PET-OMat-S (machine-learned potential) run on monoclinic Pt3VS2Se6 (Pm) (remark: doubtful: it includes the strain energy of another functional's geometry) finished: formation energy per atom = -0.4 eV per atom
PET-OMat-S (machine-learned potential) run on hexagonal ZnPtBa (P6_3/mmc) finished: formation energy per atom = -0.6 eV per atom
PET-OMAD-S (machine-learned potential) run on SnSiTe3 (P-31m) (remark: doubtful: it includes the strain energy of another functional's geometry) finished: formation energy per atom = -0.1 eV per atom
optB88-vdW run on rhombohedral BiIn2NaI6 (R3) (remark: doubtful: it includes the strain energy of another functional's geometry) finished: formation energy per atom = -1.0 eV per atom
DFT (PBEsol) run on rhombohedral Hf2C (R-3m) finished: formation energy per atom = -0.7 eV per atom
r2SCAN meta-GGA run on tetragonal BiGaNi2Ti2 (I-42d) finished: formation energy per atom = -0.5 eV per atom
r²SCAN+rVV10 run on tetragonal Ir2FeTi3 (P4/mmm) finished: formation energy per atom = -0.7 eV per atom
vdW-DF-C09 run on MgZrRhIn (F-43m) (remark: doubtful: it includes the strain energy of another functional's geometry) finished: formation energy per atom = -0.5 eV per atom
PET-OMat-S (machine-learned potential) run on rhombohedral NiFe2Mn (R-3m) finished: formation energy per atom = 0.0 eV per atom
DFT-LDA run on monoclinic Pt2IrS6 (C2/m) (remark: doubtful: it includes the strain energy of another functional's geometry) finished: formation energy per atom = -0.5 eV per atom
DFT (PBEsol) run on orthorhombic TiUCsTe5 (Pmma) finished: formation energy per atom = -0.8 eV per atom
DFT (PBEsol) run on Mg4Ag6InHg (P2/m) finished: formation energy per atom = -0.2 eV per atom
PET-OMat-S (machine-learned potential) run on rhombohedral AgNiPt2 (R-3m) finished: formation energy per atom = 0.0 eV per atom
DFT (PBEsol) run on rhombohedral CrGa2ScO6 (R3) finished: formation energy per atom = -2.3 eV per atom
r²SCAN+rVV10 run on V9Ir (C2/m) finished: formation energy per atom = -0.2 eV per atom
r²SCAN+rVV10 run on monoclinic Mo2SSe2Te (Cm), sheet, 1 layer thick (remark: doubtful: it includes the strain energy of another functional's geometry) finished: formation energy per atom = -0.6 eV per atom
PBEsol+D4 run on orthorhombic Ba3SiS3O2 (Cmm2) finished: formation energy per atom = -2.3 eV per atom
DFT (PBEsol) run on Ti6BP2 (P-62m) finished: formation energy per atom = -1.0 eV per atom
MACE-MPA-0 (machine-learned potential) run on Sc5IrZn4 (P4/mmm) finished: formation energy per atom = -0.5 eV per atom
PET-OMat-S (machine-learned potential) run on tetragonal Co5Si (P4/mmm) finished: formation energy per atom = -0.1 eV per atom
SevenNet-0 (machine-learned potential) run on Mg3N2 (R-3c) finished: formation energy per atom = -0.7 eV per atom; vs measured: Mg3N2 (Ia-3): formation enthalpy = -461.2 kJ/mol (298 K)
SevenNet-0 (machine-learned potential) run on monoclinic IrCuS2 (P2_1/m) finished: formation energy per atom = -0.2 eV per atom
MACE-MPA-0 (machine-learned potential) run on orthorhombic InScTe3 (Cmc2_1), sheet, 1 layer thick (remark: doubtful: it includes the strain energy of another functional's geometry) finished: formation energy per atom = -0.8 eV per atom
r²SCAN+SOC run on Y2ScGe2 (P4/mbm) (remark: doubtful: it includes the strain energy of another functional's geometry) finished: formation energy per atom = -1.0 eV per atom
TM run on tetragonal Pt2HfMgSr (I-4m2) (remark: doubtful: it includes the strain energy of another functional's geometry) finished: formation energy per atom = -0.7 eV per atom
SevenNet-0+D3(BJ) (machine-learned potential) run on trigonal Rb6Te5Se (P31m) (remark: doubtful: it relaxed to a cell whose proportions differ from the given one's by over 8%) finished: formation energy per atom = -0.9 eV per atom
DFT-LDA run on LiTaO2 (P63/mmc) (remark: doubtful: it includes the strain energy of another functional's geometry) finished: formation energy per atom = -2.8 eV per atom
PET-OMAD-S (machine-learned potential) run on triclinic HgCdMg2TeSe3 (P1) finished: formation energy per atom = -0.7 eV per atom
r²SCAN+rVV10 run on hexagonal Co4WTa (P6_3mc) finished: formation energy per atom = 0.1 eV per atom
PET-OMat-S (machine-learned potential) run on SrCa2Zn8Ga (R-3m) finished: formation energy per atom = -0.3 eV per atom
DFT-LDA run on Mg3Pd2Ag3 (P-62m) (remark: doubtful: it includes the strain energy of another functional's geometry) finished: formation energy per atom = -0.4 eV per atom
WC run on SrFe2ZrO6 (Pmn21) (remark: not the ground state; doubtful: it includes the strain energy of another functional's geometry) finished: formation energy per atom = -2.4 eV per atom